First-principles data

[r2SCAN+rVV10] atomic F adsorbed on fluorinated hexagonal La2O3(0001), with 15.0 F per nm², surface coverage 0.83 /nm² (remark: one of several forms of this termination; the surface is metastable, as it has a lower form; a bond of the surface opens): shortest F-La bond length between adsorbate and surface = 2.41 angstrom